Calculated properties

CrAu3 [P6_3/mmc, hexagonal], spins 90° spiral by DFT-PBEsol => ⟨d_NN⟩ 2.819 Å
Sc2RuPd [Fm-3m, cubic] by PET-MAD-S 1.6 (machine-learned potential) => atomic volume 16.8 Å³/atom
Ru4CoAu4 [I4/mmm, tetragonal], -3.6% biaxial strain in the (100) plane by HISS (remark: doubtful: this method may have relaxed the cell to another structure than the given one) => atomic volume 15.7 Å³/atom
Ca8Bi3PO2 [Amm2, orthorhombic] by DFT-PBEsol => electron effective mass m* 0.22 m₀
VCrIr6 [P4/mmm, tetragonal] by SevenNet-l3i5 (machine-learned potential) => shear modulus (VRH average) 168.7 GPa, Hill-averaged Young's modulus 431.6 GPa, stiffness matrix element C11 585.7 GPa, stiffness matrix element C12 141.8 GPa, stiffness matrix element C13 250.0 GPa, stiffness matrix element C33 481.8 GPa
LaSeCl [Pmmn, orthorhombic], on the lattice of YSeCl by vdW-DF-C09 => calculated minimum direct band gap 1.678 eV
TiIr2Ga [I4/mmm, tetragonal], -1% uniaxial strain along [001] by DFT-HSE06 => calculated bandgap 0.00 eV
Cd5Be2S6Se [R3m, rhombohedral] by DFT-r2SCAN => volumetric mass density 4.465 g cm⁻³, ⟨d_NN⟩ 2.360 Å, lattice constant a 3.970 Å, unit-cell parameter c 69.59 Å, ⟨d⟩ from the Be site to its 4 NNs 2.297 Å
VZrS2Se2 [P-3m1, trigonal] by rev-vdW-DF2 => lattice constant a 3.528 Å, unit-cell parameter c 11.78 Å, volumetric mass density 4.763 g cm⁻³, ⟨d_NN⟩ 2.534 Å, shortest center-to-vertex distance in the Zr coordination polyhedron 2.544 Å, largest Zr–ligand distance in the first coordination shell 2.544 Å
YCuS2 [C2/m, monoclinic] by DFT-r2SCAN (remark: doubtful) => electron effective mass m* 0.86 m₀
K3Ag2AuAs2 [C2/m, monoclinic], +1.2% biaxial strain in the (001) plane by DFT-PBEsol => atomic volume 27.2 Å³/atom
LiCoCl3 [Cmc2_1, orthorhombic] by DFT-PBEsol => highest spin moment of any atom 2.392 μB